Calculated properties

[WC] Zr4Mo [I4/m], keeping the Ti4Mo lattice: density of states within about 0.2 eV of the Fermi level = 1.075 states/eV per atom
[GGA-PBEsol] SrFe2C2 [I4/mmm]: density of states within about 0.2 eV of the Fermi level = 0.553 states/eV per atom, shear modulus (Hill average) = 80.64 GPa, Young's modulus (Hill average) = 201.7 GPa, elastic constant C11 = 328.0 GPa, elastic constant C12 = 102.9 GPa, elastic constant C13 = 57.65 GPa
[N12] Nb6Mo [C2/m]: density of states within about 0.2 eV of the Fermi level = 1.214 states/eV per atom
[HSE] LaPdMnGe2 [I-4m2]: density of states within about 0.2 eV of the Fermi level = 0.241 states/eV per atom, spin polarisation near the Fermi level = 13.08 %, shear modulus (Hill average) = 56.68 GPa, Young's modulus (Hill average) = 142.2 GPa, elastic constant C11 = 169.9 GPa, elastic constant C12 = 54.40 GPa
[GGA-PBEsol] Ni4Zn3Al [I4/mmm]: density of states within about 0.2 eV of the Fermi level = 0.357 states/eV per atom, shear modulus (Hill average) = 75.73 GPa, Young's modulus (Hill average) = 198.2 GPa, elastic constant C11 = 256.6 GPa, elastic constant C12 = 108.3 GPa, elastic constant C13 = 154.1 GPa
[HSE] ordered In0.5Ga0.5As0.5Sb0.5 [P4mm], (001) plane strained biaxially by +1.5%: density of states within about 0.2 eV of the Fermi level = 0.322 states/eV per atom, mean Fermi velocity = 8.958 10⁵ m/s, energy relative to the unstrained cell = 3.545 meV/atom, mean in-plane stress, positive in tension = 1.274 GPa
[rSCAN] Hf2NbGe [P4/mmm]: density of states within about 0.2 eV of the Fermi level = 0.671 states/eV per atom, mean Fermi velocity = 3.770 10⁵ m/s
[OFR2] VRu2Si [Fm-3m], 7.5 GPa (remark: not the ground state): density of states within about 0.2 eV of the Fermi level = 0.581 states/eV per atom, mean Fermi velocity = 2.122 10⁵ m/s, spin polarisation near the Fermi level = 93.11 %, largest spin moment on one atom = 0.938 μB